First-principles data

With ωB97M-V//ωB97X-D3(BJ), we obtain for the ZrCl(OH)₂ + Cl⁺ + 2e⁻ channel in the electron ionization of gas-phase ZrCl₂(OH)₂ (remark: not checked against measurements) a thermochemical threshold energy at 0 K of 18.04 eV.
Calculations on the intrinsic stacking fault on (111) in GaSb (F-43m) (under 3% compressive strain along the plane's normal, counting the work against that constant stress, repeated every 48 Å) with HSE06 on r²SCAN geometries (remark: not checked against measurements) yield a calculated band gap without the fault of 0.619 eV.
With DD-r²SCAN, we obtain for tin-site copper in rutile tin dioxide (charge-state-specific ground-state geometry) (remark: the spin is unsure; the supercell may bias an open shell's anisotropy; not checked against measurements) a lowest principal value of the elastic dipole (positive if it expands the crystal) (charge 0) of -10.2 eV, a middle principal value of the elastic dipole (positive if it expands the crystal) (charge 0) of -6.8 eV and a highest principal value of the elastic dipole (positive if it expands the crystal) (charge 0) of -1.2 eV.
Calculations on a ruthenium interstitial defect in Si (silicon) (charge +1, spin 1/2, about D2d symmetry, nucleus: Si with 4 Si at 2.35 to 2.37 Å, 4.51 Å from the atom with the most spin, mean of 8 alike) with PBEsol on HSE06 geometries (remark: the isotropic part lacks core polarization) yield an isotropic ²⁹Si hyperfine coupling a of -4.61 MHz and an axial ²⁹Si hyperfine coupling b (A∥ = a + 2b) of -0.49 MHz.
Calculations on cleavage on the (100) plane of RhAl (Pm-3m) (cut between atomic planes 1.49 Å apart, with Al outermost on one side and Rh on the other) with PBEsol on rescaled r²SCAN geometries (remark: not checked against measurements; may be of another magnetic state) yield a relaxed work of separation (both faces together, in the 1×1 cell) of 6.20 J/m², a rigid work of separation (both faces together, unrelaxed) of 6.56 J/m² and a peak traction (in rigid separation, estimated at r2SCAN's peak opening) of 34.0 GPa.
Calculations on the reaction Si2H6* + Cl* → SiH3SiH2* + HCl* on Si-terminated IrSi(011) (axes b < a < c) with rev-vdW-DF2 (remark: this method missed its lab check) yield an activation barrier from the separately adsorbed reactants of 1.23 eV.
With HSE06-D3(BJ)//r²SCAN+rVV10, we obtain for a neutral N atom on Si's site in H-covered Si(110) (1.25 nm² cell) (remark: r2SCAN+rVV10 missed its lab check) a segregation energy from the sixth atomic layer to the top atomic layer, with that site's H gone to the gas as ½ H2 (negative if favourable) of -2.07 eV.
Calculations on CH3COOH adsorbed on clean NiAl(110) (non-dissociative adsorption, θ = 1.08 nm⁻²) with r²SCAN+rVV10 (remark: at best metastable, as a reacted form is lower in r2SCAN+rVV10) yield a net Bader charge on the adsorbate of -0.17 e and a work function change on adsorption of -1.25 eV.
With HSE06, we obtain for oxygen-site phosphorus in α-quartz silica (charge 0, spin 1/2, about C1 symmetry, nucleus: P with 2 Si at 2.16 to 2.17 Å, part of the defect and with the most spin) a net spin on the atom (in its Voronoi cell) of 0.791 electrons, a net s spin on the atom (in its PAW sphere) of 0.014 electrons, a net p spin on the atom (in its PAW sphere) of 0.418 electrons and a net d spin on the atom (in its PAW sphere) of 0.002 electrons.
With r²SCAN+rVV10, we obtain for the band of the bend of SiH bonded to two Ge (mixed with the bend of H bonded to two Si; the lower in wavenumber of 2 such; one mode per cell) at the reacting site after the step H* + H* → H2(g) (with both atoms from the first of two neighbouring top atoms that aren't dimerised (SiH-H and SiH-H); each site atom also has an outer H) on H-covered Ge(001)-2×1, with its top layer of Si (supercell cross-section 2.6 nm²) (remark: the product may have lower forms) a share of the named motion in the band of 55 %.
Calculations on a tantalum interstitial defect in alpha-quartz germanium dioxide with HSE06 (remark: a lower state may be missing; spin-orbit coupling matters here, and is left out; less sure for a partly filled d or f shell; a charge may not be stable; the host's gap may be too narrow; the guest may have taken a host atom's site; this method missed its lab check) yield a transition level above valence band (+4/+3) of 1.14 eV and a transition level below conduction band (+4/+3) of 4.71 eV.
Calculations on H_i in a-Ga-Zn-O (Ga:Zn = 1:5) (simulation cell of 150 atoms, sample ID 7) with DD-PBE0 + transition-state theory with r²SCAN prefactors (remark: a learned potential made the glass; the activation energy is too high, to judge by measurements) yield an activation energy of the defect's diffusivity (charge +1, 100 to 400 °C) of 1.36 eV and a log10 of the diffusivity's Arrhenius prefactor in cm²/s (charge +1, 100 to 400 °C) of -1.1.
With r2SCAN, we obtain for Y-doped polar orthorhombic ZrO₂ (Pca2₁) with Y on 6.25% of cation sites and charge-compensating vacancies on 1.56% of O sites (Zr₃₀Y₂O₆₃ SQS (one configuration), (001) film, in-plane strain +1% biaxial, single domain, long axis labelled 1, polarization axis labelled 3 with its sense taken from the fluorite parent) (remark: not checked against measurements) an elastic constant C44 of 77 GPa, an elastic constant C55 of 63 GPa and an elastic constant C66 of 96 GPa.
Calculations on the reaction C=C + H2O → C(OH)-CH of one molecule with one C=C bond in hydrogenated a-C containing 36 atom % H (C₉₆H₅₄ supercell) (at one 1.35 Å bond picked for a low transition state, with the attacked C bonded to 3 C, and the double bond's other C to 3 C at angles of 109° and 115° to the bond, in the product) with r²SCAN+rVV10 (remark: the glass is a bond-switching model) yield a distance from the attacked C to the double bond's other C of 1.55 Å, a distance from the attacked C to the molecule's O of 1.48 Å, a distance from the molecule's O to the transferred H of 2.05 Å and a distance from the double bond's other C to the transferred H of 1.10 Å.
With B2GP-PLYP-D3(BJ)//ωB97X-D3(BJ), we obtain for gaseous BBrI (name: bromoiodoboron) (remark: not checked against measurements) a vertical ionization energy of 8.03 eV, a vertical electron affinity of 0.84 eV, an adiabatic electron affinity of 1.64 eV and an anion vertical detachment energy of 2.49 eV.
Calculations on the gas-phase dissociation RhCp(C2Me2)(CO) → RhCp(C2Me2) + CO (C2Me2: 2-butyne) with ωB97M-V//ωB97X-D3(BJ) (remark: not checked against measurements) yield a bond dissociation energy at 0 K of 1.15 eV.
Calculations on butylphosphonic acid adsorbed on AlN(0001), with NH2 on three in four of the top Al atoms and NH3 on the rest (1.00 nm² cell, gas at 10 Pa) with transition-state theory on optB88-vdW//r²SCAN+rVV10 (remark: not checked against measurements; the polar slab has an unscreened field) yield a log10 of the equilibrium fractional coverage by the intact molecule, ignoring reactions (250 °C) of -6.2.
With PW6B95-D3(BJ)//ωB97X-D3(BJ), we obtain for the product complex of the gas-phase reaction Si(CH3)2(N(CH3)2)2 + cyclo[NHSiH2NHSiH2] → Si(CH3)2(N(CH3)2)(cyclo[NSiH2NHSiH2]) + HN(CH3)2 (singlet; second reactant: a molecular model of a silazane ring of two Si; surface modeled: silicon nitride) (remark: not checked against measurements; a structure keeps a stray imaginary mode) an enthalpy at 298 K relative to the separated reactants of -65.2 kJ/mol.
With r2SCAN, we obtain for an O atom (of a hydroxyl; neighbours Zn at 2.15 Å (which has 5 O), In at 2.21 Å (6 O), In at 2.31 Å (5 O); H at 0.967 Å; 0.97 Å from the defect) at interstitial H (charge -1; as a hydroxyl; nearest metals Zn at 2.6 Å, In at 2.7 Å, In at 2.7 Å, Ga at 3.0 Å and Ga at 3.3 Å) in a-InGaZnO₄ at a low density of 5.24 g/cm³ (remark: such values missed their lab check; a learned potential made the glass; metals trap two of the electrons, and in HSE06 such forms are almost never as stable as charge +1; includes a lasting rearrangement of the glass) a quadrupole coupling C_Q of ¹⁷O of -6.57 MHz and a field-gradient asymmetry η of 0.19.
Calculations on a Hf atom (bonded to 6 O at 1.99 to 2.30 Å and 1 Hf at 3.52 Å; 2.1 Å from the defect's centre; 4.0 Å into the orthorhombic Hf0.5Zr0.5O2 from the interface) at an O vacancy (charge -2; 5.7 Å into the orthorhombic Hf0.5Zr0.5O2 from the interface) in a stack of o-Hf₀.₅Zr₀.₅O₂(100) on a-SiO₂ with HSE06 (remark: one small model of the interface; the alloy is an ordered stand-in) yield an intrinsic-atomic-orbital (IAO) charge of Hf (ground state) of 1.24 e.
With scalar-relativistic r²SCAN, we obtain for the N–Tl pair (neutral atoms, isolated) (most stable electronic state found within the spin-unrestricted approach) an expectation value of S² (0.2 Å apart) of 0.00, an expectation value of S² (0.25 Å apart) of 0.00, an expectation value of S² (0.3 Å apart) of 0.00, an expectation value of S² (0.35 Å apart) of 0.00, an expectation value of S² (0.4 Å apart) of 0.00 and an expectation value of S² (0.45 Å apart) of 0.00.
With PBE0-D3(BJ)//ωB97X-D3(BJ), we obtain for the gas-phase dissociative electron attachment e⁻ + AlMe2(NH3) → AlMe(NH3) + CH3⁻ (remark: not checked against measurements) a thermochemical threshold energy at 0 K of 2.44 eV.
Calculations on the removal of one surface atom as Cu(g) on Br adsorbed on clean Cu(110), coverage 1.4 nm⁻² (0.72 nm^2 surface supercell) with r²SCAN+rVV10 (remark: not checked against measurements; an upper bound) yield a removal energy (at the easiest site found, with any ligands taken from the surface) of 4.43 eV.
Calculations on a single gas-phase pair of neutral Sc atoms (lowest electronic state found, classical scattering, repulsive part of the potential, vs. center-of-mass energy) with scalar-relativistic CCSD(T) (remark: not checked against measurements) yield a momentum-transfer cross section (at 100 eV) of 3.38 Å², a momentum-transfer cross section (at 300 eV) of 1.94 Å², a momentum-transfer cross section (at 1000 eV) of 0.967 Å² and a momentum-transfer cross section (at 3000 eV) of 0.445 Å².